DFT results

* Si(100)-(2×1):H (one H on each dimer atom) with 1.7 H per nm² replaced by Cl, reaction H(surface) + HCl(g) → Cl(surface) + H2(g), 1.18 nm² surface cell: r²SCAN+rVV10 (remark: this method missed its lab check on metals) mean reaction energy (from zero up to this coverage) -0.85 eV, mean reaction energy (from 0.8 per nm² up to this coverage) -0.85 eV